We ran ωB97X-D3(BJ) on gaseous H2O2⁻ (doublet, rearranged, anion of: hydrogen peroxide) and found that its vibrational wavenumber in the harmonic approximation (mode 1 out of 6, lowest first) is 342 cm⁻¹, its vibrational wavenumber in the harmonic approximation (mode 2 out of 6, lowest first) is 555 cm⁻¹, its vibrational wavenumber in the harmonic approximation (mode 3 out of 6, lowest first) is 987 cm⁻¹, its vibrational wavenumber in the harmonic approximation (mode 4 out of 6, lowest first) is 1636 cm⁻¹, its vibrational wavenumber in the harmonic approximation (mode 5 out of 6, lowest first) is 1884 cm⁻¹ and its vibrational wavenumber in the harmonic approximation (mode 6 out of 6, lowest first) is 3890 cm⁻¹. When a pair made of a substitutional nitrogen impurity at the oxygen site and a substitutional nitrogen impurity at the oxygen site in InGaZnO4 in P2/m, monoclinic (Ga and Zn ordered in rows, charge +2, C1 symmetry, local vibrational mode: the only one, mainly a stretch of N-N) is calculated with DFT (r2SCAN) (remark: its lab check passed, but had no case like this; the ground state's spin is unsure), the ν_harm is 1348 cm⁻¹ and the harmonic LVM frequency (defect nitrogen pair as ¹⁵N¹⁵N instead of ¹⁴N¹⁴N) is 1303 cm⁻¹.